First-principles data

DFT (r2SCAN) predicts that the Na-Au-Sn compound Na2AuSn3 (space group P63/mmc) has a colour CIELAB (L*) of 81, a colour CIELAB (a*) of -1, a colour CIELAB (b*) of -1 and a colour CIELAB (C*) of 2.
DFT (r2SCAN) gives HfZr3Bi2P2 (space group P3m1) a colour CIELAB (L*) of 74, a colour CIELAB (a*) of 0.00, a colour CIELAB (b*) of 2 and a colour CIELAB (C*) of 2.
DFT (r2SCAN) gives TaNb5W6 (space group Immm) a colour CIELAB (L*) of 78, a colour CIELAB (a*) of 3, a colour CIELAB (b*) of 0.00 and a colour CIELAB (C*) of 3.
DFT (r2SCAN) predicts that Sc3Hf4 (space group P63/m) has a colour CIELAB (L*) of 78, a colour CIELAB (a*) of -1, a colour CIELAB (b*) of -2 and a colour CIELAB (C*) of 2.
DFT (r2SCAN) predicts that the Sr-Pt-Cu-Ga compound Sr2PtCuGa4 (space group Amm2) has a colour CIELAB (L*) of 76, a colour CIELAB (a*) of 8, a colour CIELAB (b*) of 5 and a colour CIELAB (C*) of 9.
DFT (r2SCAN) gives calcium iridium indium germanide (Ca2Ir2In3Ge) (space group Cm) a colour CIELAB (L*) of 75, a colour CIELAB (a*) of 4, a colour CIELAB (b*) of 4 and a colour CIELAB (C*) of 6.
DFT (r2SCAN) predicts that Mg2AgAu2 (space group P4/mbm) has a colour CIELAB (L*) of 93, a colour CIELAB (a*) of 0.00, a colour CIELAB (b*) of 2 and a colour CIELAB (C*) of 2.
DFT (r2SCAN) gives Ni2Cu3Ga8 (space group Cmmm) a colour CIELAB (L*) of 81, a colour CIELAB (a*) of -3, a colour CIELAB (b*) of -5 and a colour CIELAB (C*) of 6.
DFT (r2SCAN) predicts that the Sc-Rh-Cu compound Sc3RhCu2 (space group P-3m1) has a colour CIELAB (L*) of 69, a colour CIELAB (a*) of 4, a colour CIELAB (b*) of 12 and a colour CIELAB (C*) of 12.
DFT (r2SCAN) gives niobium rhodium germanide (NbRhGe) (space group P-6m2) a colour CIELAB (L*) of 81, a colour CIELAB (a*) of -6, a colour CIELAB (b*) of -1 and a colour CIELAB (C*) of 6.
DFT (r2SCAN) gives strontium calcium nickel germanide (SrCaNi4Ge2) (space group P-6m2) a colour CIELAB (L*) of 72, a colour CIELAB (a*) of 4, a colour CIELAB (b*) of -4 and a colour CIELAB (C*) of 6.
DFT (r2SCAN) gives Rh2FeSi (space group Cmcm) a colour CIELAB (L*) of 78, a colour CIELAB (a*) of 0.00, a colour CIELAB (b*) of 2 and a colour CIELAB (C*) of 2.
DFT (r2SCAN) gives terbium iridium germanide (Tb3Ir2Ge3) (space group Cmcm) a colour CIELAB (L*) of 71, a colour CIELAB (a*) of 4, a colour CIELAB (b*) of -2 and a colour CIELAB (C*) of 5.
DFT (r2SCAN) gives the Fe-Co compound Fe2Co3 (space group R-3m) a colour CIELAB (L*) of 75, a colour CIELAB (a*) of 4, a colour CIELAB (b*) of -2 and a colour CIELAB (C*) of 4.
DFT (r2SCAN) gives the Ti-Rh-Zn compound TiRhZn2 (space group F-43m) a colour CIELAB (L*) of 78, a colour CIELAB (a*) of 2, a colour CIELAB (b*) of -3 and a colour CIELAB (C*) of 3.
DFT (r2SCAN) predicts that yttrium rhodium copper germanide (YRhCuGe2) (space group I-4m2) has a colour CIELAB (L*) of 70, a colour CIELAB (a*) of 2, a colour CIELAB (b*) of 3 and a colour CIELAB (C*) of 4.